Simulation summary

- SnZrGeSiO<sub>8</sub> (#44): GGA-PBEsol (remark: doubtful: the cell and its end members may not have kept one structure) Sn<sub>2</sub>GeSiO<sub>8</sub>–Zr<sub>2</sub>GeSiO<sub>8</sub> mixing energy (Imm2 endmembers as reference) 9.354 meV/atom